Calculated properties

[r2SCAN] cubic Hg3CdTe4 in #215 (remark: doubtful): mean lattice thermal conductivity at 300 K with a single isotope of each element = 0.883 W/(m K)
[PBEsol] cubic MgHg3Te4 in #215 (remark: doubtful): mean lattice thermal conductivity at 300 K with a single isotope of each element = 1.107 W/(m K)